First-principles data

Formula; Space group; Method; Result
rhombohedral lanthanum tungsten nitride; -; r2SCAN+rVV10; "ρ 9.43 g cm⁻³; energy above the convex hull of competing phases -121 meV/atom; cohesion energy 6.69 eV/atom"
Sb2TeSe2; R-3m, No. 166; HSE06 with spin-orbit coupling; "Eg,dir − Eg (HSE06+SOC) 0.00 eV; SOC-induced band gap narrowing (HSE06) 0.22 eV"
Zr6Co16Ge7; Fm-3m; r2SCAN; "ρ 8.56 g cm⁻³; energy above the convex hull of competing phases 37 meV/atom; cohesion energy 5.12 eV/atom; density of states at the Fermi level 0.40 per eV per atom"
Sc5Se4S; I4/m; PBEsol; average volume per atom 19.2 Å³/atom
D03 Ta3W; Fm-3m; r2SCAN; enthalpy of formation -0.04 eV/atom
Nb2CS MAX phase; P63/mmc, No. 194; r2SCAN; bulk modulus K 197 GPa
double perovskite Mn2CrSbO6; -; r2SCAN+U; "ρ 5.92 g cm⁻³; energy above the convex hull of competing phases 31 meV/atom"
Rb3SeS2; P-62m, No. 189; strained cells' stresses (r2SCAN+rVV10); input longitudinal modulus for the AMSET calculation 29 GPa